DFT results

Within DFT-r2SCAN, the (001) surface of Na2CaP2O7 (P-1) (ending in NaO over O) is found to have an outer atoms move out from slab middle (Na) of -0.24 Å and an outer atoms move out from slab middle (O) of 0.04 Å. Within DFT-r2SCAN, the NiAs-type STi (10-11) surface (terminated by a half-occupied layer of Ti over S) is found to have an outer atoms move out from slab middle (Ti) of -0.43 Å.